Simulation summary

Crystal & System & Theory & Remark & Result \\
\hline
low-density a-InGaZnO₄ (ρ = 5.53 g/cm³) & Zn atom (bonded to 4 O; 3.97 Å from the defect) at an O vacancy (charge 0; the missing O was bonded to 1 Ga and 2 Zn; nearest metals Zn at 1.7 Å, Ga at 1.9 Å, Zn at 2.5 Å, Zn at 3.3 Å and Ga at 3.8 Å) & HSE06 on r²SCAN geometries & such values missed their lab check; a learned potential made the glass; it may ionize in a larger cell & quadrupole coupling C_Q of ⁶⁷Zn -22.1 MHz \\
EtSH adsorbed on α-cristobalite SiO2(101) with 4.9 Si-CH3 per nm² & molecular adsorbate, areal density 0.61 nm⁻² & RPA@PBEsol//r²SCAN+rVV10 & not checked against measurements & adsorption energy (negative if bound) -0.23 eV \\